{"formula": "hexagonal Fe6YbGe6", "sg": "P6/mmm, #191", "xc": "r2SCAN meta-GGA", "stiffness coefficient c11 [GPa]": 237, "stiffness coefficient c12 [GPa]": 68.7, "stiffness coefficient c13 [GPa]": 54.6, "stiffness coefficient c33 [GPa]": 322, "stiffness coefficient c44 [GPa]": 67.8}